With harmonic transition-state theory on optB88-vdW//rev-vdW-DF2, we obtain for the reaction Ru(EtCp)2* → Ru(EtCp)* + (EtCp)* on Al-terminated RuAl(100) precovered with 14.9 Al per nm² (surface cell area 1.61 nm²) (remark: the same calculation in rev-vdW-DF2 missed its lab check on clean surfaces' barriers; the barrier may be too high, as the path starts above the reactants' lowest state; the layer is metastable; the path may rise further; only an estimate, as no saddle converged; may be too fast, as any rise to the separated fragments isn't counted) a log10 of the rate constant of the forward reaction in s⁻¹ at 200 °C of -15.2, a log10 of the rate constant of the forward reaction in s⁻¹ at 300 °C of -10.2, a log10 of the rate constant of the forward reaction in s⁻¹ at 400 °C of -6.7 and a log10 γ at 300 °C, γ = reaction probability per gas-surface collision of -18.1. Calculations on the gas-phase ligand exchange NiCl2 + SiH2I2 → NiClI + SiH2ClI with ωB97M-V//ωB97X-D3(BJ) (remark: not checked against measurements) yield a ΔH‡(298 K) relative to separated reactants on the triplet surface of 5.4 kJ/mol. Calculations on an I substitutional on Te (I_Te) in CdTe with r²SCAN+rVV10 with HSE06 band edges + a hydrogenic model with r²SCAN's band mass (remark: spin-orbit coupling matters here, and is left out; this method missed its lab check) yield a (+1/0) CTL above the VBM of 1.56 eV and a (+1/0) CTL below the CBM of 0.01 eV. Measurements on CdTe (F-43m) find a defect level below the conduction band of 14.8 meV (for I, donor, Te site, Hall effect) and a defect level below the conduction band of 14 meV (for I, donor, Te site, photoluminescence). With HSE, we obtain for S on N's site next to Sc on Al's site in wurtzite AlN (P63mc) (charge 0, spin 1/2, about Cs symmetry, nucleus: Sc with 4 N at 2.05 to 2.46 Å and 1 S at 2.39 Å, part of the defect and with the most spin) (remark: not checked against measurements) a scandium-45 quadrupole coupling constant (QCC) of -21.4 MHz and an asymmetry parameter of the electric-field-gradient (EFG) tensor of 0.27. Calculations on the reaction Ni(tmeda)Cl2* → Ni(tmeda)Cl* + Cl* on Ni/Si-terminated NiSi(111) precovered with 5.2 CH3 per nm² (1.54 nm² cell, tmeda: tetramethylethylenediamine) with RPBE//rev-vdW-DF2 (remark: DFT didn't follow the whole path; may be bound too weakly, as this method favours another spin; the reactant is unbound in this method, so this means little) yield a forward barrier Ea,fwd, referenced to the adsorbed reactant of 1.56 eV. Calculations on Fe_i migration in θ-Al2O3 (path: the lowest for long-range travel along one line, charge +3) with r²SCAN (remark: a rival form or path lies close; not checked against measurements) yield a pressure derivative of the migration barrier, dE_m/dP of -1.2 Å3. With r²SCAN with semicore states, we obtain for an In atom (bonded to 5 O at 2.07 to 2.23 Å) in am-In2O3 (defect-free, melt-quenched sample 7) (remark: such values missed their lab check, which had only other elements; a learned potential made the glass) a C_Q(¹¹⁵In) of 218 MHz. Calculations on N-covered NiAl(110) at a coverage of 17.3 N atoms/nm², starting from the clean surface (0.92 nm² surface cell) with r²SCAN+rVV10 (remark: a rebuilt layer, which a real surface needn't reach; from a provisional projection; r2SCAN+rVV10's magnetism here may be an artefact) yield a mean ICOHP in the starting surface of the aluminum–nickel back bonds that remain intact, surface Al subsequently bonded to 2 added N of -1.31 eV. Calculations on NbOI2-structured monolayer NbOCl2 (+4% uniaxial strain along the halogen-bridged direction with the perpendicular axis clamped, polar-start relaxation) with r²SCAN+rVV10 (remark: not checked against measurements) yield a length of the shortest Nb–O bond at the 6-coordinated Nb site of 1.82 Å, a longest Nb-O distance for 6-coordinate Nb of 2.05 Å, a length of the shortest Nb–Cl bond at the 6-coordinated Nb site of 2.45 Å and a longest Nb-Cl distance for 6-coordinate Nb of 2.56 Å. With PBEsol ΔSCF on r²SCAN+rVV10 geometries, we obtain for a Si atom (bonded to 3 O and C) of intact adsorbed Si(nPr)(OMe)3 on 0.25 ML O(hcp)/Ru(0001)-(2×2) (surface coverage 0.57 nm⁻²) (remark: its lab check passed, but had no case like this) a Si 2p3/2 core-level binding energy (CLBE, Fermi-level reference, aligned to one measured peak) of 102.04 eV. Calculations on bilayer GaSe (parallel orientation) at sliding coordinate 0.5 (0 = AbbA BccB, 1 = AbbA CaaC) (layers pressed together at 8 GPa, registry given from bottom to top, anions as capital letters) with r²SCAN+rVV10 (remark: not checked against measurements) yield a relative energy (enthalpy) with respect to AbbA BccB stacking of 79.51 meV per unit cell and an interlayer separation measured between the facing planes of atoms of 2.737 Å. With CCSD(T)//ωB97X-D3(BJ), we obtain for the vapor-phase conversion of RuF5 and GeH4 into RuHF4 and GeH3F by exchange of ligands (remark: not checked against measurements) a ΔrH(298 K) of -150.7 kJ/mol.